Formula  Symmetry  Functional  DOS within ~0.2 eV of E$_F$ [states/eV per atom]
RhScAs  P$\bar{6}$2m  r²SCAN  0.703
Pt$_4$Ca$_3$Si$_2$  C2/m  optB88-vdW  0.526